First-principles data

According to r2SCAN, Hf4Bi3Sb5 (space group Fmm2) has an average distance d_avg from Bi to the 5 nearest atoms of 3.078 Å.

At the r2SCAN level, Bi3Pd2Zr4Sb3 (space group Fmm2, No. 42) shows an average distance d_avg from Bi to the 5 nearest atoms of 2.936 Å.